Calculated properties

With GGA-PBEsol, we obtain for CoWMo6 intermetallic (C2/m) (remark: not the ground state; doubtful: the cell and its end members may not have kept one structure) an energy of mixing from WMo3 and CoMo3 in the Immm structure of 15.03 meV/atom.